DFT results

phenol adsorbed on bare Ir(111) (not dissociated, surface concentration 0.98E14 cm-2) was studied in r²SCAN+rVV10, where its shortest bond from adsorbate C to surface Ir equals 2.17 Å, its largest change in C-C bond length on adsorption equals 0.094 Å and its largest change in O-H bond length on adsorption equals 0.011 Å.